With r2SCAN ΔSCF on r2SCAN+rVV10 geometries, we obtain for a C atom (bonded to H and 2 C) of intact adsorbed aniline on bare RuAl(110) (coverage 1.00 per nm²) (remark: its lab check passed, but had no case like this) an EB(C 1s) (EF = 0, calibrated to one experimental line) of 284.34 eV.
Calculations on the aqueous reaction H3FO6Si4 (SMILES F[Si]12O[SiH]3O[SiH](O[SiH](O3)O1)O2) + H2O → H5FO7Si4 (SMILES O[SiH]1O[SiH]2O[SiH](O1)O[Si](O)(F)O2) (undissociated molecules at 1 mol/L in pure water, no explicit solvent) with PBE0-D3(BJ)/SMD//B3LYP-D4 (remark: checked against only a few measurements) yield a change in Gibbs energy on reaction at 25 °C of -63.2 kJ/mol.
Calculations on the H3PO4-aided reaction of Si(NH2)F2-NH2 (SiN cluster model) with liquid water to break the Si-N bond (3 further explicit waters, etchant at 1 mol/L, associative path) with LC-ωPBE-D3(BJ)/SMD//B3LYP-D4 (remark: this method missed its lab check; ωB97M-V's Si-N barriers are far below those from measured etch rates) yield a Gibbs energy of activation at 25 °C taken as the largest increase from the reactants or any preceding minimum of 71.5 kJ/mol and a decadic logarithm of the Eyring–Polanyi rate per bond in s⁻¹ at 25 °C with etchant at 1 mol dm⁻³ of 0.3.
With PBE0-D3(BJ)/SMD//B3LYP-D4, we obtain for Ge-Ge bond cleavage in GeHF2-GeH3 (a cluster model of germanium) by HF2⁻ in aqueous solution (3 further explicit waters, etchant at 1 mol/L, associative path) (remark: this method missed its lab check; no saddle was found, so a constrained structure stands in for it) a Gibbs energy of activation for TS1 measured from the separated reactants (Ge-F formation and H transfer, 25 °C) of 31.4 kJ/mol.
With rev-vdW-DF2//r2SCAN+rVV10, we obtain for Hf(NMe2)4 adsorbed on amorphous InGaZnO4 with 6.9 OH per nm² (coverage 0.86 per nm², intact) (remark: not checked against measurements; one small patch, and a learned potential made the glass; the surface is metastable, as it has a lower form) an energy of adsorption, negative when adsorption is favorable of -2.26 eV.
With r2SCAN+rVV10, we obtain for the reaction TiI4 → TiI3* + I* on pristine TiN(100) (1.16 nm² cell) (remark: not checked against measurements) an energy change of reaction from isolated reactants to adsorbed products of -3.81 eV.
Calculations on Co diffusing interstitially in cubic In2O3 (path: the lowest for long-range travel, charge +2) with DFT (PBEsol) (remark: not checked against measurements) yield a diffusion barrier of 0.54 eV.
With r2SCAN meta-GGA, we obtain for an extra Al atom in amorphous TiO2 (charge +3, mean over cells' lowest sites) (remark: this method missed its lab check; a learned potential made the glass) a shortest Al–X distance (X = any atom) of 1.81 Å.
With ωB97X-D3(BJ), we obtain for the gas-phase protolysis Cu(iPr-amd) + CH3OH → Cu(CH3O) + HiPr-amd (HiPr-amd: N,N'-diisopropylacetamidine, iPr-amd: N,N'-diisopropylacetamidinate) a ΔrS(298 K, 1 bar) of 14.0 J/(mol K) and a ΣZPE(products) − ΣZPE(reactants) of 2.4 kJ/mol.
With HSE06-D3(BJ)//r2SCAN+rVV10, we obtain for the reaction B2H6(g) → BH3* + BH3(g) (dissociative adsorption) at the two atoms of one dimer (bare Si and bare Si) on otherwise H-covered Si(001)-2×1, with one Sb atom just under the site (2.36 nm² cell) (remark: r2SCAN+rVV10 missed its lab check on barriers; the products lie above the transition state; the saddle covers only part of the step) an activation energy from the adsorbed state of 0.92 eV, a saddle-point energy relative to the separated reactants of 0.61 eV and an energetic span of the reaction path, desorption included (largest rise from any state to a later one) of 1.36 eV.
Calculations on Rh adatom on freestanding h-BN monolayer with one missing hexagonal ring (six atoms) with HSE06+rVV10 on r2SCAN+rVV10 geometries (remark: the same calculation in r2SCAN+rVV10 missed its lab check) yield an adsorption energy at the most stable site, relative to the isolated atom (positive = bound) of 5.99 eV and an energy relative to an adatom on the pristine sheet at its deepest site of -5.04 eV.
With r2SCAN on r2SCAN+rVV10 geometries, we obtain for a Cl atom (bonded to Hf of the surface) of reacted SiCl4 (split into Cl3Si (on O) and Cl (on Hf)) on amorphous HfO2 bearing 6.7 OH groups per square nanometer (coverage 0.84 per nm²) (remark: one small patch, and a learned potential made the glass; other products may be lower) an initial-state Bader charge of Cl (no core hole) of -0.76 e, a final-state partial charge on Cl from Bader analysis, including the charge of the core hole of 0.02 e and a gain in QTAIM electron population of the adsorbate due to the core hole (exaggerates the charge transfer) of 0.19.